Computed values

Within rev-vdW-DF2, tantalum trisulfide in P2₁/m is found to have a density of states N(E) averaged over approximately E_F ± 0.4 eV of 0.170 states/eV per atom. Nb substituting for Ti (site 1 of 5) in titanium aluminide in P3m1 (1 of 20 replaced) was studied in r2SCAN-L (remark: doubtful: it includes the strain energy of another functional's geometry), where its substitutional energy equals 0.23 eV. Within PBEsol+DMFT, Ni substituting for Si in stannite Cu₂ZnSiTe₄ in I4̄2m (1 of 4 replaced) is found to have a long-time d-shell moment in the paramagnet (maximum over sites) of 0.256 μ_B and a maximum short-time (τ = 0) d-shell moment of 0.981 μ_B. A thin (001)-oriented layer of TiPdP (about 11 Å thick, orientation given in the ordered crystal's axes, with hafnium in place of the outermost titanium) was studied in hybrid DFT (HSE06), where its density of states N(E) averaged over approximately E_F ± 0.2 eV equals 0.496 states/eV per atom.